DFT results

compound, space group, case, functional, result
BaPtP, "P213, cubic", "As on the P site, 1 in every 16 substituted", r2SCAN, density of states within about 0.4 eV of the Fermi energy 0.379 states/eV per atom
ordered Sc0.5Al0.5N, "P4/mmm, tetragonal", -, LDA, highest Γ-point phonon frequency of the simulation cell 647.0 cm-1